crystal  space group  system  functional  result
K$_4$CuInTe$_4$  I222, #23  -  r2SCAN+rVV10  mass density 3.92 g/cm^3; atomisation energy per atom 2.97 eV per atom
La$_3$W$_2$N$_7$  I4/mmm, #139  -  r2SCAN  mean atomic volume 13.7 Å3/atom
BaPb2Bi  P4/mmm  -  r2SCAN  mean atomic volume 33.8 Å3/atom
BaBe$_2$P$_2$  I4/mmm, #139  -  r2SCAN+rVV10  net magnetization 0.00 μB per atom
RuCrSr$_2$O$_6$  #148  transition: Curie  r2SCAN linear response, mean field  mean-field T$_C$ from linear-response exchange parameters 796 K
CsSiBO4  Pna21  -  r2SCAN0  calculated energy band gap 8.32 eV
K$_2$Li$_2$Mg$_3$H$_{10}$  I4/mmm, #139  -  r2SCAN  net magnetization 0.00 μB per atom
MgHg$_2$Cl$_6$  C2/m, #12  -  r2SCAN  calculated energy band gap 2.38 eV